Simulation summary

## AlInAsSb (Pmm2)
DFT (PBE) results
energy of mixing from In2AsSb and Al2AsSb in the P-4m2 structure: 14.47 meV/atom